With r²SCAN, we obtain for Ti4InC3 [P63/mmc] a nearest neighbours (Ti–C) of 2.07 Å and a nearest neighbours (Ti–In) of 3.03 Å.
With r²SCAN, we obtain for CmMo2O7F [P2/c] a nearest neighbours (Mo–O) of 1.70 Å and a nearest neighbours (Cm–F) of 2.24 Å.
Calculations on CdGaCl4 [P-1] with r²SCAN+rVV10 yield a nearest neighbours (Ga–Cl) of 2.15 Å and a nearest neighbours (Cd–Cd) of 2.60 Å.
Calculations on Hf2ZrPd3 [P4/mmm] with r²SCAN yield a nearest neighbours (Hf–Pd) of 2.76 Å and a nearest neighbours (Zr–Pd) of 3.02 Å.
Calculations on YScSbSe [R3m] with r²SCAN+rVV10 yield a nearest neighbours (Sc–Se) of 2.76 Å, a nearest neighbours (Sc–Sb) of 2.91 Å and a nearest neighbours (Y–Se) of 2.95 Å.
Calculations on NbF5 [Pnma] with r²SCAN+rVV10 yield a nearest neighbours (Nb–F) of 1.82 Å.
With r²SCAN+rVV10, we obtain for Ba8GaN2 [C2/m] a nearest neighbours (Ba–N) of 2.43 Å and a nearest neighbours (Ba–Ga) of 3.34 Å.
Calculations on Co4RhIr [F-43m] with r²SCAN yield a nearest neighbours (Co–Co) of 2.33 Å, a nearest neighbours (Co–Ir) of 2.74 Å and a nearest neighbours (Co–Rh) of 2.74 Å.
With r²SCAN, we obtain for CaY2As2 [P4/mbm] a nearest neighbours (Y–As) of 2.93 Å and a nearest neighbours (Ca–As) of 2.98 Å.
With r²SCAN, we obtain for GdNiGeSi [Cmcm] a nearest neighbours (Ni–Si) of 2.30 Å, a nearest neighbours (Ni–Ge) of 2.32 Å and a nearest neighbours (Gd–Ge) of 3.07 Å.
With r²SCAN, we obtain for Ca2MgRh3As4 [P-4m2] a nearest neighbours (Rh–As) of 2.44 Å, a nearest neighbours (Mg–As) of 2.62 Å and a nearest neighbours (Ca–As) of 3.24 Å.
Calculations on Ba2Zn3In4Al [P-4m2] with r²SCAN yield a nearest neighbours (Zn–In) of 2.74 Å, a nearest neighbours (In–Al) of 2.80 Å and a nearest neighbours (Ba–In) of 3.57 Å.